DFT results

According to r2SCAN+rVV10, orthorhombic Ag2Rb2S4Zr in C222 has an average QTAIM charge of Rb of 0.83 e, an average QTAIM charge of Ag of 0.28 e, an average QTAIM charge of Zr of 1.96 e and an average QTAIM charge of S of -1.05 e.

At the r2SCAN level, Y3Ni2PdAl3 in P-62m shows a n(Y 4d) per atom summed over filled states of 2.2, a normalized first moment of the occupied Y 4d projected density of states about E_F of -2.13 eV, a n(Ni 3d) per atom summed over filled states of 8.9, a normalized first moment of the occupied Ni 3d projected density of states about E_F of -1.84 eV, a n(Pd 4d) per atom summed over filled states of 9.3 and a normalized first moment of the occupied Pd 4d projected density of states about E_F of -3.93 eV.